DFT results

Calculations on Pb2HgH6 (I4/mmm) with DFT (PBEsol) yield a volume of 12.0 Å³/atom.
With DFT (PBEsol), we obtain for orthorhombic RuAs$_2$ (ruthenium diarsenide) (Pnnm, #58) (with the lattice vectors of RuP$_2$) a lowest optical phonon at the zone centre (negative if imaginary) of 135.2 cm⁻¹.
Calculations on orthorhombic MnFe$_2$Co$_2$ (Fmmm, #69) ((001) in-plane biaxial strain of -1%) with DFT (PBE) yield a calculated band gap of 0.00 eV.
With r²SCAN+rVV10, we obtain for orthorhombic YSc$_4$GaN$_6$ (Cmmm, #65) an electron effective mass of 0.29 m_e.